Q: What does DFT (LDA) give for CrGa2S4 in P-3m1 (-0.75% biaxial strain in the (0001) plane)?
A: The density of states within about 0.2 eV of the Fermi level is 0.611 states/eV per atom, the spin polarisation near the Fermi level is 46.98 % and the largest spin moment on one atom is 2.799 μB.

Q: What does optB88-vdW give for WZrN2 in P-6m2, No. 187?
A: The density of states within about 0.2 eV of the Fermi level is 0.400 states/eV per atom and the mean Fermi velocity is 5.773 10⁵ m/s.

Q: What does LAK give for InPdTi6 in Pm-3, No. 200 (remark: doubtful: the average over energy may be far from the value at the Fermi level itself, and can even change the other way)?
A: The density of states within about 0.2 eV of the Fermi level is 1.076 states/eV per atom.

Q: What does DFT (LDA) give for NiPtSi4 in R-3m, No. 166?
A: The density of states within about 0.2 eV of the Fermi level is 0.310 states/eV per atom.